Calculated properties

hexagonal ordered Si$_{0.5}$Ge$_{0.5}$ in P$\bar{6}$m2, #187 was studied in DFT-PBEsol, where its VRH shear modulus G equals 56.27 GPa, its VRH Young's modulus equals 137.2 GPa, its elastic constant C$_{11}$ equals 167.2 GPa, its elastic constant C$_{12}$ equals 46.13 GPa and its elastic constant C$_{13}$ equals 29.45 GPa.

Within DFT-PBEsol, hexagonal Cs$_2$NaBi in P6$_3$/mmc, #194 is found to have a cell volume per atom of 45.9 A^3/atom.